At the GGA-PBEsol level, Sr2SnPtO6 (strontium tin platinum oxide) in Fm-3m (remark: without LO-TO splitting) shows an ω_max(Γ) of 822 1/cm.

At the GGA-PBEsol level, Cu3IrGa8 in Pm-3m (remark: without LO-TO splitting) shows an ω_max(Γ) of 221 1/cm.

According to SevenNet-l3i5 (machine-learned potential), Pb3CdBi in P21/m (remark: doubtful: it relaxed to a cell whose proportions differ from the given one's by over 8%; without LO-TO splitting) has an ω_max(Γ) of 86 1/cm.

According to MACE-MPA-0 (machine-learned potential), Os2Fe4GaSn intermetallic in Amm2 (remark: without LO-TO splitting) has an ω_max(Γ) of 219 1/cm.

According to MACE-MPA-0 (machine-learned potential), MoP2 (molybdenum phosphide) in Pa-3 (remark: without LO-TO splitting) has an ω_max(Γ) of 315 1/cm.

At the PET-OMat-S (machine-learned potential) level, Re4Fe2PtCo3 in P4mm (remark: without LO-TO splitting) shows an ω_max(Γ) of 236 1/cm.

According to SevenNet-0 (machine-learned potential), MoSiC2 in P-4m2 (under 7.5 GPa pressure) (remark: without LO-TO splitting) has an ω_max(Γ) of 723 1/cm.

According to MACE-MPA-0 (machine-learned potential), Mn2Hg2SeTe3 in P3m1 (remark: without LO-TO splitting) has an ω_max(Γ) of 172 1/cm.